| Formula | Space group | Case | Method | Remark | Result |
|---|---|---|---|---|---|
| Al₃Pt₂ | P-3m1, No. 164 | Al-site vanadium (11-fold site), 1-in-27 replacement | mBEEF | - | density of states within about 0.4 eV of the Fermi level 0.213 states/eV per atom; spin polarisation near the Fermi level 11.47 %; net spin moment of the cell 2.106 μB; largest spin moment on one atom 2.009 μB |
| TiZr₂Se₃Te₃ | P3m1, No. 156 | - | r2SCAN+D3(BJ) | doubtful: the average over energy may be far from the value at the Fermi level itself, and can even change the other way | density of states within about 0.4 eV of the Fermi level 0.264 states/eV per atom |
| Ti₈CN₄ | R-3m, No. 166 | Bi_Ti (3-fold site), 1-in-16 replacement | r²SCAN | - | density of states within about 0.4 eV of the Fermi level 0.518 states/eV per atom |
| Sc2CoAl3 | P63/mmc | - | PBEsol | - | density of states within about 0.4 eV of the Fermi level 0.754 states/eV per atom |
| Ni₄TaZr | F-43m, No. 216 | - | LDA | - | density of states within about 0.4 eV of the Fermi level 1.184 states/eV per atom |
| Al₄Ga₃MgCa₂ | P-4m2, No. 115 | neutral Mg_Ca, supercell size: 30 atoms | optB86b-vdW | - | density of states within about 0.4 eV of the Fermi level 0.308 states/eV per atom |
| PtRh₂Y | C2/m, No. 12 | Co_Pt (site 1 of 2), 1-in-9 replacement | r²SCAN | - | density of states within about 0.4 eV of the Fermi level 0.666 states/eV per atom; spin polarisation near the Fermi level -4.05 %; net spin moment of the cell 1.449 μB; largest spin moment on one atom 1.835 μB |
| Y2V2O7 | Fd-3m | Bi substituting for Y, 1 in 8 | PBEsol | - | density of states within about 0.4 eV of the Fermi level 0.443 states/eV per atom; spin polarisation near the Fermi level 97.40 %; net spin moment of the cell 8 μB; largest spin moment on one atom 0.907 μB |
| ZrTa2Pt2Se10 | P3m1 | Bi substituting for Pt (site 2 of 2), 1 in 6 | PBEsol | - | density of states within about 0.4 eV of the Fermi level 0.366 states/eV per atom |
| ordered Sn₀.₂Ge₀.₈ | C2/m, No. 12 | - | HSE06 | doubtful | density of states within about 0.4 eV of the Fermi level 0.085 states/eV per atom |
| Hf₆O | R-3, No. 148 | Hf-site vanadium, 1-in-24 replacement | PBEsol | - | density of states within about 0.4 eV of the Fermi level 0.678 states/eV per atom |
| hexagonal WN | P-6m2, No. 187 | Ru_W, 1-in-18 replacement | MS1 | - | density of states within about 0.4 eV of the Fermi level 0.438 states/eV per atom |
| TiNb2Ru6Al3 | I4/mmm | - | rev-vdW-DF2 | - | density of states within about 0.4 eV of the Fermi level 0.490 states/eV per atom |
| Al₃FeTi₃Si₂ | P31m, No. 157 | neutral Fe_Ti, supercell size: 27 atoms | BEEF-vdW | - | density of states within about 0.4 eV of the Fermi level 0.689 states/eV per atom; spin polarisation near the Fermi level -13.51 %; largest spin moment on one atom 2.178 μB |
| Bi₂CuY₆ | P31m, No. 157 | neutral Cu_Y (14-fold site), supercell size: 27 atoms | HSE06 | - | density of states within about 0.4 eV of the Fermi level 0.602 states/eV per atom; spin polarisation near the Fermi level -1.98 %; net spin moment of the cell 13.41 μB; largest spin moment on one atom 0.527 μB |
| VCo3 | Pm-3m | Sb substituting for Co, 1 in 24 | r²SCAN | - | density of states within about 0.4 eV of the Fermi level 0.795 states/eV per atom |